Simulation summary

InGaZnO4 [P2/m], Li on Zn's site next to interstitial H, Ga and Zn ordered in rows, charge +1, spin 1/2, about C1 symmetry, nucleus: In with 6 O at 2.14 to 2.29 Å and 1 H at 2.41 Å, 4.75 Å from the atom with the most spin / HSE06 hybrid DFT (remark: the isotropic part lacks core polarization) / smallest-magnitude principal component of the indium-115 hyperfine interaction -22.2 MHz / A(¹¹⁵In) principal value (second largest in magnitude) -23.8 MHz / largest-magnitude principal value of the ¹¹⁵In hyperfine tensor -24.0 MHz
amorphous SiO₂ surface with an OH density of 4.1 nm⁻², reaction C2H5O* + H2O → EtOH + OH* at a full inhibitor layer of ethanol (bound by EtOH + OH* → C2H5O* + H2O; 3.4 per nm²), 10 Pa gas pressure, 1.45 nm² cell / transition-state theory on ωB97M-V//r2SCAN+rVV10 (remark: r2SCAN+rVV10 missed its lab check on layers' densities and losses; a lower path may exist; one patch of a glass that a learned potential made; the slab has a lower form) / log10(net TOF / s⁻¹) at 150 °C, without competing reactions -11.9 / log10(net TOF / s⁻¹) at 250 °C, without competing reactions -9.4 / log10(net TOF / s⁻¹) at 350 °C, without competing reactions -7.8 / log10(net TOF / s⁻¹) at 450 °C, without competing reactions -6.6
carbon interstitial (C_i) in the vicinity of the SiO₂–4H-SiC(112̄0) interface, host: amorphous SiO₂, depth from interface 1: 2.2 Å, coordination at charge +2: 1 O + 1 Si, at charge -2: 1 O + 2 Si / HSE06 hybrid DFT (remark: one site in one model; this method missed its lab check) / isotropic C1̄3 hyperfine parameter of the atom with the largest spin population, charge -1 31.7 MHz
amorphous indium gallium zinc oxide with an atomic ratio of In:Ga:Zn = 2:1:2, In atom (bonded to 6 O; 3.56 Å from the defect) at interstitial H (charge -1; as a hydroxyl; nearest metals Ga at 2.3 Å, In at 2.4 Å, In at 2.6 Å, Zn at 2.7 Å and In at 2.9 Å) / r2SCAN meta-GGA (remark: such values missed their lab check, which had only other elements; a learned potential made the glass; metals trap two of the electrons, and in HSE06 such forms are almost never as stable as charge +1) / quadrupole coupling constant C_Q of ¹¹⁵In 138 MHz / quadrupolar asymmetry parameter η_Q 0.17
orthorhombic SiP [Cmc21] / optB88-vdW//rev-vdW-DF2 (remark: not checked against measurements) / heat of formation at 298 K from solid silicon and black phosphorus, with harmonic phonons -0.152 eV per atom
atomic H on the Ru(0001) surface, 1.7 H atoms/nm², most stable site / rev-vdW-DF2 / lowest of three vibrational eigenfrequencies with only the H atom free to move 781 cm⁻¹ / wavenumber ν̃ of the second highest of three localised hydrogen vibrations in a static lattice 792 cm⁻¹ / largest of the three hydrogen vibration frequencies in the rigid-lattice approximation 1101 cm⁻¹
surface reaction SiH₃Cl* → SiH₃* + Cl* on the Ni-terminated δ-Ni₂Si(100) surface (axes b < a < c) / r2SCAN+rVV10//rev-vdW-DF2 (remark: not checked against measurements) / surface reaction energy ΔE, each adsorbate in its own cell -0.70 eV
aqueous cleavage of the Si-O bond of SiF2-O in the ring SiF2O(SiH2O) (a cluster model of strained SiO2) by F⁻, 1 M etchant, 3 more waters treated explicitly, associative channel / DLPNO-CCSD(T)/CBS//B3LYP-D4 plus ωB97M-V/SMD solvation (remark: this method missed its lab check; the change with temperature is unreliable; rough, as its top isn't a saddle) / decadic logarithm of the Eyring–Polanyi rate per bond in s⁻¹ at 80 °C with etchant at 1 mol dm⁻³ 5.3
the gas-phase dissociation BH3(OMe2)⁻ (in loosely held pieces) → BH2(OMe2) + H⁻ / ωB97M-V//ωB97X-D3(BJ) (remark: not checked against measurements; the ion is at best metastable; a dipole-bound anion wouldn't show in this basis) / dissociation energy at 0 K 3.11 eV
vacant O site in amorphous Ga–Zn oxide (Ga:Zn = 1:2), independent structural model 4 with 156 atoms / HSE06 (relaxed in HSE06) + transition-state theory with r2SCAN prefactors (remark: a learned potential made the glass; not checked against measurements) / activation energy of the defect's diffusivity at charge +2, 100 to 400 °C 1.97 eV / log10 of the diffusion prefactor in cm²/s (charge +2, 100 to 400 °C) 0.5
gaseous Sb(SiMe3)⁺, doublet, rearranged, cation of: (trimethylsilyl)antimony / PBE0-D3(BJ)//ωB97X-D3(BJ) / electronic energy of the quartet relative to the doublet 0.28 eV
gaseous C2F3, name: trifluorovinyl radical / ωB97M-V//ωB97X-D3(BJ) / C(2p) character of the attached electron's orbital at the anion's equilibrium geometry 55 % / C(2s) character of the attached electron's orbital at the anion's equilibrium geometry 26 % / F(2p) character of the attached electron's orbital at the anion's equilibrium geometry 14 % / fraction of the relaxed anion's excess-electron orbital outside the occupied free-atom shells 5 % / RMS radius of the excess-electron orbital in the relaxed anion 1.3 Å
the gas-phase reaction In(OH)3 → In(OH)2 + OH / PBE0-D3(BJ) (remark: not checked against measurements) / ΔH_diss(298 K) of the bond 329.1 kJ/mol / ΔS_rxn at 298 K and 1 bar 154 J/(mol K)
polar orthorhombic (Pca21) ZrO₂ with Sn on 6.25% of the cation sites, stress-free, single Zr₃₀Sn₂O₆₄ special quasirandom structure, collective polarization reversal through the nonpolar tetragonal intermediate / HSE06 on r2SCAN+rVV10 geometries / calculated bandgap energy (at the transition state) 5.52 eV
the gas-phase dissociative ionization e⁻ + CH3CF=CH2 → CH3CCH2⁺ + F + 2 e⁻, parent molecule: 2-fluoropropene / PBE0-D3(BJ)//ωB97X-D3(BJ) / minimum energy thermochemically required for the reaction at 0 K 12.74 eV
MoF₆ on clean Cu(111), intact molecule, surface coverage 1.14 nm^-2 / rev-vdW-DF2 (remark: the same calculation in r2SCAN+rVV10 missed its lab check) / E_slab+ads − E_slab − E_ads,free -0.93 eV